First-principles data

Calculations on the (110) surface of Ra2CaWO6 [Fm-3m] (6.0 Å film) with DFT-HSE06 yield a valence band maximum below the vacuum level of 5.77 eV. With HISS, we obtain for Cs$_2$AgCl(001) surface [Cmcm] (film thickness 4.9 Å) a valence band maximum below the vacuum level of 2.42 eV. Calculations on a sheet of AsP [P3m1] (2 layers) with DFT (LDA) (remark: doubtful) yield a valence band maximum below the vacuum level of 5.70 eV. With DFT (LDA), we obtain for Mg$_2$SnSiAs$_4$(100) surface [I$\bar{4}$] (film thickness 6.0 Å) a valence band maximum below the vacuum level of 5.10 eV. With r²SCAN+D3(BJ), we obtain for a neutral Te vacancy (site 3 of 5) in a sheet of Bi2Sb2STe5 (20-atom cell) (remark: doubtful) a valence band maximum below the vacuum level of 4.98 eV. With SG4, we obtain for a nanosheet of Po$_2$Bi$_2$S [R$\bar{3}$m] (layer count 1) a valence band maximum below the vacuum level of 4.75 eV. With DFT-HSE06, we obtain for Rb$_3$BAs$_2$(110) surface [C2/c] (film thickness 6.5 Å) a valence band maximum below the vacuum level of 2.94 eV. Calculations on a nanosheet of Mg$_2$SeI$_2$ [P$\bar{3}$m1] (3 ML) with DFT-r2SCAN yield a valence band maximum below the vacuum level of 6.41 eV. Calculations on a nanosheet of PbO [P6$_3$mc] (4 ML) with HISS (remark: doubtful) yield a valence band maximum below the vacuum level of 4.88 eV. Calculations on a nanosheet of Bi$_2$Sb$_2$Se$_3$Te$_3$ [P2/m] (layer count 1) with SG4 yield a valence band maximum below the vacuum level of 5.21 eV. Calculations on the (11-20) surface of Na2Li2SrP2 [R-3m] (11.1 Å film) with SCAN+rVV10 yield a valence band maximum below the vacuum level of 3.71 eV. Calculations on the (001) surface of BeTl2GeTe4 [I-42m] (6.5 Å film) with DFT-r2SCAN yield a valence band maximum below the vacuum level of 4.80 eV. With r²SCAN+D3(BJ)+SOC, we obtain for a nanosheet of AcFBrI [R3m] (2 ML) (remark: doubtful) a valence band maximum below the vacuum level of 6.54 eV. Calculations on Ga$_4$AlSb$_5$(100) surface [I$\bar{4}$m2] (film thickness 4.3 Å) with DFT-PBEsol yield a valence band maximum below the vacuum level of 4.91 eV. With rev-vdW-DF2, we obtain for a nanosheet of BiSbSe$_2$Te [R3m] (2 ML) a valence band maximum below the vacuum level of 5.56 eV. With HISS, we obtain for BaCaBiBr(10$\bar{1}$1) surface [R$\bar{3}$m] (film thickness 4.5 Å) a valence band maximum below the vacuum level of 4.71 eV. With SG4, we obtain for HgZnSe$_2$(010) surface [Cm] (film thickness 6.2 Å) a valence band maximum below the vacuum level of 5.37 eV. With DFT-r2SCAN, we obtain for the (11-20) surface of CdHgS2 [P3m1] (10.4 Å film) a valence band maximum below the vacuum level of 5.95 eV. Calculations on 2H delafossite YCuO$_2$(11$\bar{2}$0) surface (film thickness 5.3 Å) with r²SCAN+D3(BJ) yield a valence band maximum below the vacuum level of 3.72 eV. Calculations on K$_2$PbSnAs$_2$(11$\bar{2}$0) surface [P3m1] (film thickness 8.4 Å) with BLYP yield a valence band maximum below the vacuum level of 3.08 eV. With DFT-PBEsol, we obtain for the (111) surface of Cs2PoI6 [Fm-3m] (13.5 Å film) a valence band maximum below the vacuum level of 5.75 eV. With DFT-PBEsol, we obtain for K$_2$SCl$_4$Br$_2$(101) surface [I4/m] (film thickness 11.3 Å) a valence band maximum below the vacuum level of 6.27 eV. With DFT-PBEsol, we obtain for Cs$_3$BAs$_2$(110) surface [C2/c] (film thickness 6.7 Å) a valence band maximum below the vacuum level of 2.42 eV. Calculations on InGaSSe(100) surface [Pmn2$_1$] (film thickness 7.7 Å) with SCAN yield a valence band maximum below the vacuum level of 5.97 eV. Calculations on Pb$_2$SnS$_3$(100) surface [Immm] (film thickness 4.1 Å) with DFT-HSE06 yield a valence band maximum below the vacuum level of 5.19 eV. Calculations on BaMg$_2$FeH$_8$(10$\bar{1}$0) surface [P$\bar{3}$m1] (film thickness 3.9 Å) with DFT-r2SCAN yield a valence band maximum below the vacuum level of 3.78 eV. With DFT-PBEsol, we obtain for RbNa$_2$TaSe$_4$(100) surface [I$\bar{4}$2m] (film thickness 3.8 Å) a valence band maximum below the vacuum level of 5.50 eV. Calculations on the (010) surface of Sc2In2GaN5 [Immm] (9.1 Å film) with DFT (LDA) yield a valence band maximum below the vacuum level of 4.55 eV. With DFT (LDA), we obtain for RbKZn$_2$P$_2$(11$\bar{2}$0) surface [P$\bar{3}$m1] (film thickness 4.0 Å) a valence band maximum below the vacuum level of 2.97 eV. Calculations on BaAsF(001) surface [Cmcm] (film thickness 6.5 Å) with HISS+SOC (remark: doubtful: this k-mesh is coarse for a metal) yield a valence band maximum below the vacuum level of 3.39 eV. Calculations on the (110) surface of Pb3Sn2Se2Te3 [C2/m] (8.3 Å film) with rSCAN yield a valence band maximum below the vacuum level of 4.83 eV. Calculations on Al$_2$BP$_2$As(100) surface [I$\bar{4}$m2] (film thickness 3.6 Å) with DFT-r2SCAN yield a valence band maximum below the vacuum level of 5.35 eV.